Simulation summary

When a surface Mo atom (bonded to 10 Mo, and to O of the adsorbate; 1.2 Å below the adsorbate-free surface's top heavy atom) beside reacted HCOOH (split into CHO2 (on Mo) and H (on O)) on p(2×1)-O/Mo(110) (0.5 ML, threefold hollow) (coverage 0.89 per nm²) is calculated with RPBE ΔSCF on r2SCAN+rVV10 geometries (remark: other products may be lower), the Fermi-referenced Mo 3d5/2 XPS binding energy calibrated to a single measured peak is 227.70 eV and the Mo 3d5/2 chemical shift referenced to the substrate's own Mo 3d5/2 line is -0.20 eV.